Computed values

Q: What does DFT-PBEsol give for Cu2ZnTiSe4 in I-42m?
A: The electron band mass is 1.10 mₑ.